DFT results

wurtzite GaN [P63mc], B on Ga's site, in its lowest form at each charge
functional: r2SCAN
remark: not checked against measurements
lowest principal value of the force dipole tensor at defect charge q = +1, Fermi level at the top of the valence band (positive when it dilates the crystal): -10.6 eV
intermediate principal value of the elastic dipole tensor (positive = expansive) for charge state +1, Fermi level at the VBM: -10.6 eV
P1 in the +1 charge state for EF = Ev (elastic dipole principal values ordered P1 ≥ P2 ≥ P3, positive for dilatation of the crystal): -2.6 eV

β-silicon nitride, substitutional Zr impurity at the Si site, most favourable atomic arrangement for each defect charge
functional: r2SCAN
remark: not checked against measurements
lowest eigenvalue of the elastic dipole tensor in charge state 0 (positive for lattice expansion): 14.5 eV
intermediate eigenvalue of the elastic dipole tensor in charge state 0 (positive for lattice expansion): 21.8 eV
highest principal component of the elastic dipole tensor, P_max (charge state 0, positive for expansion of the host): 25.3 eV

α-alumina [R-3c], O vacancy defect next to a substitutional F impurity at the O site, most favourable atomic arrangement for each defect charge
functional: DD-r2SCAN
remark: not checked against measurements
lowest principal value of the force dipole tensor at defect charge q = -1, Fermi level at the top of the valence band (positive when it dilates the crystal): 5.5 eV
intermediate principal value of the elastic dipole tensor (positive = expansive) for charge state -1, Fermi level at the VBM: 10.9 eV
P1 in the -1 charge state for EF = Ev (elastic dipole principal values ordered P1 ≥ P2 ≥ P3, positive for dilatation of the crystal): 26.5 eV

monoclinic hafnium oxide [P21/c], Ru at an interstitial site, most favourable atomic arrangement for each defect charge
functional: DD-r2SCAN
remark: not checked against measurements
lowest eigenvalue of the elastic dipole tensor in charge state 0 (positive for lattice expansion): 5.4 eV
intermediate eigenvalue of the elastic dipole tensor in charge state 0 (positive for lattice expansion): 9.7 eV
highest principal component of the elastic dipole tensor, P_max (charge state 0, positive for expansion of the host): 23.0 eV

zinc-blende InP [F-43m], interstitial P, in its lowest form at each charge
functional: r2SCAN
lowest eigenvalue of the elastic dipole tensor in charge state 0 (positive for lattice expansion): 5.7 eV
intermediate eigenvalue of the elastic dipole tensor in charge state 0 (positive for lattice expansion): 8.8 eV
highest principal component of the elastic dipole tensor, P_max (charge state 0, positive for expansion of the host): 15.7 eV

InGaZnO4 [P2/m], interstitial H next to interstitial O, with its cations ordered, in its lowest form at each charge
functional: DD-r2SCAN
remark: not checked against measurements
lowest principal value of the force dipole tensor at defect charge q = +1, Fermi level at the top of the valence band (positive when it dilates the crystal): 9.9 eV
intermediate principal value of the elastic dipole tensor (positive = expansive) for charge state +1, Fermi level at the VBM: 15.3 eV
P1 in the +1 charge state for EF = Ev (elastic dipole principal values ordered P1 ≥ P2 ≥ P3, positive for dilatation of the crystal): 24.0 eV

cubic boron arsenide, H at an interstitial site, most favourable atomic arrangement for each defect charge
functional: DD-r2SCAN
remark: not checked against measurements
lowest eigenvalue of the elastic dipole tensor in charge state 0 (positive for lattice expansion): 2.9 eV
intermediate eigenvalue of the elastic dipole tensor in charge state 0 (positive for lattice expansion): 2.9 eV
highest principal component of the elastic dipole tensor, P_max (charge state 0, positive for expansion of the host): 17.6 eV

HfZrO4 [Pc], interstitial Ga, an ordered alloy, in the lowest form on its migration path
functional: PBEsol
remark: a rival form or path lies close; not checked against measurements
lowest principal value of the force dipole tensor at defect charge q = +3, Fermi level at the top of the valence band (positive when it dilates the crystal): 13.8 eV
intermediate principal value of the elastic dipole tensor (positive = expansive) for charge state +3, Fermi level at the VBM: 17.4 eV
P1 in the +3 charge state for EF = Ev (elastic dipole principal values ordered P1 ≥ P2 ≥ P3, positive for dilatation of the crystal): 36.1 eV